| compound | space group | case | theory | remark | result |
|---|---|---|---|---|---|
| BaSrHfTiO<sub>6</sub> | P4/nmm | -2.25% (001) biaxial strain | GGA-PBEsol | doubtful | hole conductivity effective mass (directional harmonic mean) 1.293 mₑ |
| SiGe | Imm2 | ε = +1.6% along [100], all other strain components zero | PW91 | - | hole conductivity effective mass (directional harmonic mean) 0.142 mₑ |
| SnSi<sub>5</sub>C<sub>6</sub> | P3m1 | +1.5% axial strain in the [11-20] direction | GFN1-xTB (tight binding) | - | hole conductivity effective mass (directional harmonic mean) 1.163 mₑ; strain-induced change in total energy 2.772 meV/atom; uniaxial stress σ (positive in tension) 5.075 GPa |
| Te3MoO12 | P4 | on the lattice of W3MoO12 | r²SCAN | doubtful | hole conductivity effective mass (directional harmonic mean) 1.904 mₑ |
| MgCdIn<sub>4</sub>Se<sub>8</sub> | F-43m | - | PBEsol+D3(BJ) | - | hole conductivity effective mass (directional harmonic mean) 0.842 mₑ |
| BaCaSn<sub>2</sub>O<sub>6</sub> | Amm2 | fixed BaCaTi<sub>2</sub>O<sub>6</sub> cell | r²SCAN | - | hole conductivity effective mass (directional harmonic mean) 1.194 mₑ |
| Al2AsP | P3m1 | - | GGA-PBEsol | - | hole conductivity effective mass (directional harmonic mean) 0.346 mₑ |
| Ba<sub>4</sub>PdO<sub>6</sub> | R-3c | +2.4% (10-10) biaxial strain, out-of-plane dimension fixed | r²SCAN | - | hole conductivity effective mass (directional harmonic mean) 1.449 mₑ; mean biaxial stress (tension positive) 4.191 GPa |
| Cs<sub>2</sub>Ge<sub>2</sub>Cl<sub>5</sub>Br | Cmmm | - | AM05 | - | hole conductivity effective mass (directional harmonic mean) 0.059 mₑ |
| YScAlN<sub>3</sub> | P3m1 | - | r²SCAN | - | hole conductivity effective mass (directional harmonic mean) 0.443 mₑ |
| B<sub>4</sub>N<sub>3</sub>P | Pmm2 | - | PBE+D3(BJ) | doubtful | hole conductivity effective mass (directional harmonic mean) 0.445 mₑ |
| ScAl<sub>3</sub>O<sub>6</sub> | R3 | - | r²SCAN | doubtful | hole conductivity effective mass (directional harmonic mean) 1.047 mₑ |
| BAl3P2As2 | P3m1 | - | r2SCAN+D3(BJ) | - | hole conductivity effective mass (directional harmonic mean) 0.310 mₑ; arithmetic mean of the Voigt and Reuss shear moduli 53.31 GPa; E<sub>VRH</sub> 134.4 GPa; elastic modulus C<sub>11</sub> 164.4 GPa; elastic modulus C<sub>12</sub> 56.22 GPa |
| Sn<sub>2</sub>SiGeO<sub>8</sub> | Pmmm | ε = +1% along [100], all other strain components zero | GGA-PBEsol | - | hole conductivity effective mass (directional harmonic mean) 1.672 mₑ; strain-induced change in total energy 1.278 meV/atom; uniaxial stress σ (positive in tension) 4.405 GPa |
| LaYO3 | C2/m | -3% biaxial strain in the (001) plane, other dimensions held | GGA-PBEsol | - | hole conductivity effective mass (directional harmonic mean) 1.963 mₑ; strain-induced change in total energy 30.46 meV/atom; mean biaxial stress (tension positive) -11.44 GPa |
| In2Ga3AsN4 | P1 | +2.4% uniaxial strain along [001] | r²SCAN | - | hole conductivity effective mass (directional harmonic mean) 0.171 mₑ |
| smithsonite (ZnCO3) | R-3c | +1.5% biaxial strain in the (0001) plane | GGA-PBEsol | - | hole conductivity effective mass (directional harmonic mean) 1.665 mₑ; strain-induced change in total energy 3.453 meV/atom; mean biaxial stress (tension positive) 4.183 GPa |
| MoSeTe | R3m | - | GGA-PBEsol | - | hole conductivity effective mass (directional harmonic mean) 0.963 mₑ |
| alpha-Si<sub>3</sub>N<sub>4</sub> | - | -1.5% (0001) biaxial strain | GGA-PBE | doubtful | hole conductivity effective mass (directional harmonic mean) 1.504 mₑ; strain-induced change in total energy 7.307 meV/atom |
| AgCdVO<sub>4</sub> | Pnma | -1.2% axial strain in the [001] direction | GGA-PBE | - | hole conductivity effective mass (directional harmonic mean) 2.304 mₑ; strain-induced change in total energy 0.511 meV/atom; uniaxial stress σ (positive in tension) -0.947 GPa |
| Pb<sub>6</sub>SSe<sub>3</sub>Te<sub>2</sub> | Pm | ε = +3% along [001], all other strain components zero | GGA-PBEsol | doubtful: the gap is so narrow that the bands may be inverted | hole conductivity effective mass (directional harmonic mean) 0.131 mₑ |
| Ga2AlAs3 | I-4m2 | - | GGA-PBEsol | - | hole conductivity effective mass (directional harmonic mean) 0.126 mₑ; arithmetic mean of the Voigt and Reuss shear moduli 41.86 GPa; E<sub>VRH</sub> 104.8 GPa; ν<sub>H</sub> 0.252; Vickers hardness (empirical model) 6.321 GPa |
| GaScAl<sub>2</sub>O<sub>6</sub> | R3 | +1.6% (11-20) biaxial strain, out-of-plane dimension fixed | GGA-PBE | doubtful | hole conductivity effective mass (directional harmonic mean) 1.748 mₑ |
| B<sub>5</sub>NP<sub>4</sub> | Cm | -1% axial strain in the [010] direction | GGA-PBEsol | - | hole conductivity effective mass (directional harmonic mean) 0.291 mₑ; strain-induced change in total energy 1.360 meV/atom; uniaxial stress σ (positive in tension) -4.102 GPa |